DFT results

## InGa2PSb2 [Cm, No. 8]
LDA results
E_form: -0.16 eV atom⁻¹

## LaGaAl [Amm2, No. 38]
PET-OMat-S (machine-learned potential) results
E_form: -0.60 eV atom⁻¹

## Mg4CoNiO6 [C2/m, No. 12]
LDA results
remark: doubtful: it includes the strain energy of another functional's geometry
E_form: -2.35 eV atom⁻¹

## RbKTe5 [Cm]
PET-OMat-S (machine-learned potential) results
E_form: -0.54 eV atom⁻¹

## Ge2MnTe4 [C2/m, No. 12]
GGA-PBEsol results
E_form: -0.06 eV atom⁻¹

## Au2AgPdIn2 [C2]
GGA-PBEsol results
remark: doubtful: the cells may differ in a second way, such as a distortion that only some of them made, so their differences needn't come from the stated change
E_form: -0.20 eV atom⁻¹

## Pb4Ir2Pt2C3N [Fmmm, No. 69]
r²SCAN results
E_form: 0.63 eV atom⁻¹

## Cu3BS4 [I-42m, No. 121]
HSE06 results
E_form: -0.31 eV atom⁻¹

## TiAlH6 [R-3, No. 148]
PET-OMat-S (machine-learned potential) results
remark: doubtful: it relaxed to a cell whose proportions differ from the given one's by over 8%
E_form: 0.07 eV atom⁻¹

## TiIrCoGe [I-4m2]
HSE06 results
E_form: -0.60 eV atom⁻¹

## Ti2NiAl3 [P3m1, No. 156]
GGA-PBEsol results
E_form: -0.20 eV atom⁻¹

## HfZr2TiN4 [Cmmm, No. 65]
MACE-MPA-0 (machine-learned potential) results
E_form: -1.73 eV atom⁻¹

## PbAlBHfSe6 [R3, No. 146]
MACE-MPA-0+D3(BJ) (machine-learned potential) results
E_form: -0.61 eV atom⁻¹

## LaLu2Zn [P4mm, No. 99]
N12 results
E_form: -0.12 eV atom⁻¹

## AgCuAlIn3 [I212121]
PET-OMat-S (machine-learned potential) results
E_form: 0.00 eV atom⁻¹

## MgBeHg2S4 [I-42m]
WC results
remark: doubtful: it includes the strain energy of another functional's geometry
E_form: -0.70 eV atom⁻¹